Simulation summary

LaAu₂Ag₂ (I4/mmm), (100) slab, 10.0 Å slab
functional: DFT-PBEsol
mean density of states in a window of roughly ±0.2 eV centred on EF: 0.505 states/eV per atom

La₂Ag₃CuAl₄ (C222)
functional: DFT-r2SCAN
mean density of states in a window of roughly ±0.4 eV centred on EF: 0.561 states/eV per atom